PBEsol+SOC predicts that the Cr-Co-Ni-Pt compound CrCoNiPt [#47] (remark: doubtful) has a total magnetic moment per atom of 0.55 μ_B/atom.
HSE06 gives the (001) surface plane of Rh-Co-Ni-Al compound RhCo3Ni2Al6 [#12] (12.2 Å thick) a total magnetic moment per atom of 0.33 μ_B/atom.
vdW-DF2 gives the Mn-Ag-Au-Cu compound MnAg4Au4Cu2 [#8] a total magnetic moment per atom of 0.36 μ_B/atom.
r2SCAN+rVV10 predicts that CoSb2O3Br2 [#2] (remark: not the ground state) has a total magnetic moment per atom of 0.38 μ_B/atom.
HSE03 gives the Fe-Al-In compound Fe9Al7In5 [#1] a total magnetic moment per atom of 1.03 μ_B/atom.
HSE06 gives Co2Te2ClBr [#25] a total magnetic moment per atom of 0.04 μ_B/atom.
HSEsol predicts that the Pt-Ni-Ga compound Pt2Ni8Ga [#12] has a total magnetic moment per atom of 0.62 μ_B/atom.
r2SCAN-L gives CuSrBaSi2O7 [#4] a total magnetic moment per atom of 0.08 μ_B/atom.
LDA gives trivanadium tetrasulfide (V3S4) [#12] a total magnetic moment per atom of 0.27 μ_B/atom.
HISS gives the (100) surface plane of chromium manganese zinc fluoride Cr2MnZnF8 [#12] (3.4 Å thick) (remark: not the ground state) a total magnetic moment per atom of 0.92 μ_B/atom.
LDA predicts that the iron tin lead oxide FeSnPb2O6 [#146] (remark: doubtful: it relaxed to a cell whose proportions differ from the given one's by over 8%) has a total magnetic moment per atom of 0.20 μ_B/atom.
PBEsol predicts that TaFe4Al3 [P4/mmm] has a total magnetic moment per atom of 0.16 μ_B/atom.